DFT results

InGaAlAs3 (C2, No. 5), In_Ga (q = 0) (site 1 of 2), 36-site supercell by DFT-r2SCAN => mean radial shift ⟨Δr⟩ of the defect's first neighbours (negative if inward) 0.133 Å, maximum atomic displacement in the host lattice 0.140 Å
TaRhCu3Ni (R3m, No. 160) by MACE-MPA-0 (machine-learned potential) => bulk modulus 201 GPa
TiNbGe (P-62m), (10-10) surface, 5.9 Å film by DFT-PBEsol => surface energy 2.56 J/m^2
La6SeSO6 (R3, No. 146) by DFT-HSE06 => calculated density 5.798 g/cm³, ⟨dNN⟩ 2.494 Å, length of lattice vector a 7.009 Å, c-axis lattice parameter 21.01 Å, average distance d_avg from S to the 6 nearest atoms 3.056 Å, average distance d_avg from Se to the 6 nearest atoms 3.084 Å
Sc2Ir5P2 (P4/mmm, No. 123), Va_Ir (q = 0) (14-fold site), 36-atom supercell, elemental reference states by PET-OMat-S (machine-learned potential) => formation energy 1.64 eV
KTaO3 (Pm-3m, No. 221) by DFT-r2SCAN => median of the energy distribution of optical transitions 6.640 eV
NbNi8, (100) film, about 11 Å thick ({110} on the underlying cubic axes), with Cu for the outermost Ni by DFT-HSE06 => DOS near EF (about ±0.2 eV) 0.324 states/eV per atom, spin polarization near the Fermi level -16.10 %, largest atomic spin magnetic moment 0.652 μ_B
Nb5Mo4Cu (P4/mmm, No. 123) by DFT-r2SCAN => length of lattice vector a 3.234 Å, c-axis lattice parameter 15.64 Å